Computed values

According to HISS+SOC, C<sub>8</sub>H<sub>8</sub>O<sub>2</sub>Te<sub>2</sub> (No. 2) has a computed energy gap of 0.7 eV.
At the DFT-r2SCAN level, AgCu (No. 123) (uniaxially strained by -2% along [100]) shows a computed energy gap of 0.0 eV.